| crystal | symmetry | case | method | V/N [Å³ per atom] |
|---|---|---|---|---|
| AlAsInP | R3m | at 2 GPa | GFN1-xTB (tight binding) | 23 |